Zn5InTe6 (R3m) by DFT-r2SCAN -> density 5.73 g/cm³, energy above competing phases 32 meV/atom, cohesive energy 2.47 eV/atom, states at Fermi level 0.07 per eV per atom
BiSc4Te3 (I4/mmm) by r²SCAN+rVV10 -> density 6.27 g/cm³, energy above competing phases 56 meV/atom, cohesive energy 4.55 eV/atom, states at Fermi level 0.62 per eV per atom
orthorhombic ScGe<sub>2</sub>VSe<sub>6</sub> (#43) by r²SCAN+rVV10 -> density 4.93 g/cm³, energy above competing phases 80 meV/atom, cohesive energy 4.15 eV/atom, states at Fermi level 0.08 per eV per atom
triclinic RbTl<sub>3</sub>Ca<sub>8</sub>CoTa<sub>9</sub>NbSbO<sub>39</sub> (#1) by DFT-r2SCAN -> density 6.58 g/cm³, energy above competing phases 46 meV/atom, cohesive energy 6.36 eV/atom
Hf6C5O (C2/m) by DFT-r2SCAN -> density 12.81 g/cm³, energy above competing phases -4 meV/atom, cohesive energy 8.01 eV/atom, states at Fermi level 0.18 per eV per atom
tetragonal TaIr<sub>7</sub> (#123) by DFT-r2SCAN -> density 21.83 g/cm³, energy above competing phases 11 meV/atom, cohesive energy 7.59 eV/atom, states at Fermi level 0.62 per eV per atom
monoclinic BaBeSiO<sub>2</sub>F<sub>4</sub> (#11) by DFT-r2SCAN -> density 3.64 g/cm³, energy above competing phases 42 meV/atom, cohesive energy 5.78 eV/atom
orthorhombic BeZn<sub>2</sub>P<sub>6</sub> (#33) by DFT-r2SCAN -> density 3.24 g/cm³, energy above competing phases 26 meV/atom, cohesive energy 3.33 eV/atom
hexagonal BaBe<sub>3</sub>O<sub>4</sub> (#182) by DFT-r2SCAN -> density 4.39 g/cm³, energy above competing phases 9 meV/atom, cohesive energy 6.04 eV/atom
tetragonal NaNb<sub>4</sub>O<sub>5</sub>Cl (#123) by DFT-r2SCAN -> density 5.29 g/cm³, energy above competing phases 72 meV/atom, cohesive energy 6.14 eV/atom, states at Fermi level 0.15 per eV per atom
triclinic MgV<sub>2</sub>Si<sub>4</sub>O<sub>10</sub>(OH)F (#1) by r²SCAN+U -> density 3.10 g/cm³, energy above competing phases 8 meV/atom
trigonal CsNaLiBi (#164) by r²SCAN+rVV10 -> density 4.41 g/cm³, energy above competing phases 40 meV/atom, cohesive energy 2.05 eV/atom